DFT results

formula	symmetry	case	method	result
Sc3Y2N5	R-3m	-	PET-OMat-S (machine-learned potential)	VRH shear modulus G 129.9 GPa; Hill Young's modulus EH 311.8 GPa; c11 346.7 GPa; c12 92.16 GPa; c13 79.77 GPa; c33 362.9 GPa
SnGeC₁₄	#115	+1% (001) biaxial strain	r2SCAN meta-GGA	E_strained − E_unstrained 3.101 meV atom⁻¹; average in-plane stress (tensile positive) 6.572 GPa
Ga₄TeSe₂S	#156	-	MACE-MPA-0+D3(BJ) (machine-learned potential)	volume per atom 25.2 Å³/atom
L12 ZnPt₃	#221	using the NiPt₃ cell parameters	r2SCAN meta-GGA	density of states N(E) averaged over approximately EF ± 0.4 eV 0.728 states/eV per atom